K4CuIn5Se10 (space group No. 9) | r2SCAN+rVV10 | bulk modulus 23 GPa
AgMg2InS4 (space group No. 65) | HSE06 | calculated band gap 0.8 eV
AgPdAl2O4 (space group No. 166) | r2SCAN | magnetic moment 0.0 μB per atom
ordered Hf0.875Zr0.125O2 (space group No. 1) | r2SCAN with independent particles and G0W0's gap | Abbe number 53.8 | spread of the onset of absorption between polarisations 0.08 eV | electronic permittivity by independent particles 4.29 | limiting solar efficiency of a film 500 nm thick 0.0 % | absorption coefficient at 230 nm 0.00 per μm
Ca3H3Cl (space group No. 129) | r2SCAN | bulk modulus 35 GPa
Dy2LuPbB (space group No. 123) | Meep, on r2SCAN | wire-grid extinction ratio at 365 nm 40.2 dB | wire-grid transmittance at 365 nm 64 %
Sr3LaO4 (space group No. 221) | r2SCAN | formation energy -2.9 eV per atom
KGaSb4 (space group No. 62), temperature: 600, bands: hse06, carriers: holes, doping: 19 | strained cells' levels (r2SCAN, without spin-orbit coupling) | holes' deformation potential 2.5 eV
Ag2BeSiTe4 (space group No. 121) | HSE06 | calculated band gap 0.9 eV
Cu2ZnTiS4 (space group P-42m) | HSEsol, of the electrons alone, at long wavelengths | birefringence 0.309 | refractive index 2.601
Sc3SiSe2 (space group No. 15) | r2SCAN | phonon-limited resistivity at 300 K along the best direction in r2SCAN, with any correction for spin-orbit coupling 18.65 μΩ cm
erbium trichloride (space group No. 12) | HSE06 (remark: 4f levels left out) | calculated least direct gap 6.27 eV
TbPdSn (space group No. 62) | r2SCAN | bulk modulus 101 GPa
Hf5NbN6 (space group No. 12) | r2SCAN | formation energy -1.8 eV per atom
Mg5CdS6 (space group No. 12) | Boltzmann equation in r2SCAN | ratio of the best direction's lattice thermal conductivity to the worst's at 300 K by the Boltzmann equation in r2SCAN 1.16 | lattice thermal conductivity in r2SCAN at 300 K in the worst direction 4.20 W/(m K) | mean width of the phonons, as a share of their frequency, at 300 K by the Boltzmann equation in r2SCAN 2.38 % | mean lattice thermal conductivity at 300 K by the Boltzmann equation in r2SCAN 4.45 W/(m K)
Zr2TiGeO8 (space group No. 121) | r2SCAN | electronic permittivity by r2SCAN 5.53